Compound  Case  Method  Remark  Lowest removal energy found among the sites, with any ligands supplied by the surface [eV]
asymmetric-dimer Si0.5Ge0.5(100)-p(2×2) dosed from the pristine state to 8.2 adsorbed Br per nm²  removal of one surface atom as GeBr4(g), in-plane supercell area: 1.23 nm2  HSE06//r²SCAN+rVV10  not checked against measurements; a rebuilt layer, which a real surface needn't reach; an upper bound; one random arrangement of the alloy  3.62
Ge(111), each top Ge atom capped by one H, after adsorption of 2.4 HCl nm⁻²  removal of one surface atom as GeCl2(g), in-plane supercell area: 1.25 nm2  RPBE//r²SCAN+rVV10  not checked against measurements; a rebuilt layer, which a real surface needn't reach; an upper bound  1.43
initially bare (110) surface of rutile SnO2 after exchanging 4.7 oxygen atoms per square nanometer for 2 fluorine atoms apiece  removal of one surface atom as SnF4(g), in-plane supercell area: 1.29 nm2  r²SCAN+rVV10  not checked against measurements; an upper bound; sensitive to the slab's thickness  7.23
HBr/Si(100) at a coverage of 5.1 HBr per nm², starting from the clean p(2×2) buckled-dimer surface  removal of one surface atom as SiBr2(g), in-plane supercell area: 1.18 nm2  r²SCAN+rVV10  not checked against measurements; a rebuilt layer, which a real surface needn't reach; an upper bound  2.05
iridium (100) surface, bare before adsorption, with 6.8 × 10¹⁴ I atoms/cm² adsorbed  removal of one surface atom as IrI3(g), in-plane supercell area: 1.18 nm2  RPBE//r²SCAN+rVV10  not checked against measurements; an upper bound  4.25
ruthenium (10-10) surface, bare before adsorption, with 8.7 × 10¹⁴ F atoms/cm² adsorbed  removal of one surface atom as RuF4(g), in-plane supercell area: 0.92 nm2  RPBE//r²SCAN+rVV10  not checked against measurements; an upper bound; its electronic state is in doubt; r2SCAN+rVV10's magnetism here may be an artefact  4.89
4H-SiC(000-1) with each top C singly capped by H, 9.2 H per nm² of which are replaced by I  removal of one surface atom as CI4(g), in-plane supercell area: 0.98 nm2  HSE06//r²SCAN+rVV10  not checked against measurements; an upper bound; on the hexagonally stacked one of this polytype's two terraces; this coverage is unstable against its neighbours, or a lower structure was missed  -0.55
InP(110) slab, initially bare, with I surface coverage of 4.1 atoms per square nanometre  removal of one surface atom as InI3(g), in-plane supercell area: 1.47 nm2  HSE06//r²SCAN+rVV10  not checked against measurements; a rebuilt layer, which a real surface needn't reach; an upper bound  2.92
HCl/GaAs(110) (2.2 molecules nm⁻² adsorbed on the clean surface)  removal of one surface atom as AsCl3(g), in-plane supercell area: 1.35 nm2  RPBE//r²SCAN+rVV10  not checked against measurements; an upper bound  3.93
initially clean monoclinic WO3(001) with 1.8 O per nm² each replaced by 2 F  removal of one surface atom as WO2F2(g), in-plane supercell area: 1.08 nm2  r²SCAN+rVV10  not checked against measurements; an upper bound  3.94